Calculated properties

We ran PBEsol + Landauer transport on P substituting for Co at the Σ9 (221)[1-10] symmetric tilt grain boundary in fluorite CoSi2 (2.36 solute atoms per nm²) (remark: the same calculation in r2SCAN missed its lab check on pure metals' clean boundaries; the solute hardly binds there; the solute's site lies off the boundary plane; may not be converged) and found that its specific resistance added to the clean boundary's is 0.060 fΩ m², its specific resistance is 1.96 fΩ m², its mean electron reflection probability is 61.6 % and its Landauer conductance per area is 0.3148 ×10¹⁵ S/m².
When SiH3Cl* dissociation into SiH2Cl* and H* on Si-terminated Mo3Si(110) with 17.7 preadsorbed F atoms per nm² (supercell area of 1.35 nm²) is calculated with RPBE//rev-vdW-DF2 (remark: the surface itself rearranges; the layer rearranges into a higher form than its reference, and a lower one may exist; the reactant is unbound in this method, so this means little), the activation barrier from the adsorbed reactant is 3.62 eV.
When the ring-opening reaction between aqueous H2PO4⁻ and the strained-SiO2 model compound Si(OH)2O(SiH2O) via Si–O scission at Si(OH)2-O (microsolvated by 3 extra waters, 1 mol/L etchant, associative route) is calculated with PBE0-D3(BJ)/SMD//B3LYP-D4 (remark: this method missed its lab check), the Gibbs energy barrier at 25 °C (largest rise from the reactants or any minimum reached first) is 10.0 kJ/mol and the log10 of the Eyring rate per bond in s⁻¹ (25 °C, 1 mol/L of etchant) is 11.0.
We ran HSE06 on r2SCAN geometries on a Ga atom (bonded to 4 O; to 5 O without the defect; 2.22 Å from the defect) at an O vacancy (charge 0; the missing O was bonded to 2 Ga and 2 Zn; nearest metals Zn at 2.1 Å, Ga at 2.2 Å, Ga at 2.2 Å, Zn at 2.3 Å and Ga at 3.5 Å) in a-GaZnO (Ga:Zn = 2:1) (remark: such values missed their lab check; a learned potential made the glass) and found that its quadrupole coupling C_Q of ⁷¹Ga is -19.4 MHz.
When CF2C(O)O adsorbed on Ir(111) already carrying 5.8 O adatoms per square nanometre (supercell area of 1.03 nm²) is calculated with rev-vdW-DF2, the shortest bond from adsorbate O to surface Ir is 2.12 Å, the shortest bond from adsorbate C to surface Ir is 2.13 Å, the longest O-C bond length within the adsorbate is 1.29 Å, the C-C bond length within the adsorbate is 1.52 Å and the C-F bond length within the adsorbate is 1.36 Å.
We ran r2SCAN on an In atom (bonded to 5 O; 3.11 Å from the defect) at interstitial H (charge +1; as a hydroxyl; nearest metals Ga at 2.4 Å, Ga at 2.5 Å, In at 2.7 Å, Ga at 2.9 Å and Ga at 3.0 Å) in amorphous oxide with a metal composition of In:Ga:Zn = 2:3:1 (remark: such values missed their lab check, which had only other elements; a learned potential made the glass) and found that its quadrupole coupling C_Q of ¹¹⁵In is 201 MHz and its field-gradient asymmetry η is 0.46.
We ran HSE06 at r2SCAN's lattice on a H–vacancy defect pair (H_i–Vac_Zr) in ZrSiO4 (zirconium silicate) (#141) (defect charge -3, C1 point symmetry) and found that its bond length H-O (at the defect) is 0.971 Å and its distance H···O (to the nearest acceptor that the defect's H faces) is 2.156 Å.
We ran r2SCAN on an O atom (bonded to 3 Ga; 3.43 Å from the defect) at an O vacancy holding one H (charge -1; as H on metal; the missing O was bonded to 1 In and 3 Ga; nearest metals Ga at 1.7 Å, Ga at 1.9 Å, Ga at 2.2 Å, In at 2.5 Å and Ga at 3.4 Å) in a-InGaO (In:Ga = 1:2) (remark: such values missed their lab check; a learned potential made the glass; it may ionize in a larger cell; metals trap two of the electrons, and in HSE06 such forms are almost never as stable as charge +1) and found that its quadrupole coupling C_Q of ¹⁷O is 4.10 MHz and its field-gradient asymmetry η is 0.55.
We ran HISS + transition-state theory with r2SCAN prefactors on H interstitial in amorphous In-Ga-Zn-O (In:Ga:Zn = 1:1:2) (structure 8, 162 atoms per cell) (remark: a learned potential made the glass; the activation energy is too high, to judge by measurements) and found that its log10 of the defect's diffusivity in cm²/s (at 100 °C, Fermi level at the conduction band minimum, with trapping at charge -1) is -16.8 and its log10 of the defect's diffusivity in cm²/s (at 400 °C, Fermi level at the conduction band minimum, with trapping at charge -1) is -10.0.
We ran ωB97M-V/SMD//B3LYP-D4 on the initial TS of W–N bond breaking in WO2(OH)–NHWO2OH (cluster model of oxidised WN_x surface) by HF in aqueous solution (3 further explicit waters, etchant at 1 mol/L, a path on which the metal first binds the new group; at this point: W-F forms) and found that its W-N Wiberg bond order (bond to the leaving group) is 0.27, its intrinsic atomic orbital charge on the central W is 2.07 e, its intrinsic atomic orbital charge on the leaving N is -0.95 e and its W-F Wiberg bond order (forming bond) is 0.06.
When Cl on C's site next to interstitial F in 4H-SiC (P63mc) (4H polytype, charge -1, spin 1/2, on the hexagonal site of C, about C1 symmetry, nucleus: C with 4 Si at 1.87 to 1.89 Å, 4.39 Å from the atom with the most spin) is calculated with HSE06, the principal ¹³C hyperfine value (smallest in size) is 18.5 MHz, the principal ¹³C hyperfine value (middle in size) is 18.7 MHz, the principal ¹³C hyperfine value (largest in size) is 23.4 MHz and the core-polarization part of the isotropic ¹³C hyperfine coupling is -1.19 MHz.
We ran LDA on (Ca, Zr) co-doped layered hexagonal AlN with 16.7% Ca and 16.7% Zr on the cation sites, layers held flat (wz (0001) in-plane lattice, ε_∥ = +1%, 1 SQS, Al32Ca8Zr8N48) (remark: not checked against measurements) and found that its lattice constant a is 3.318 Å and its lattice constant c is 4.533 Å.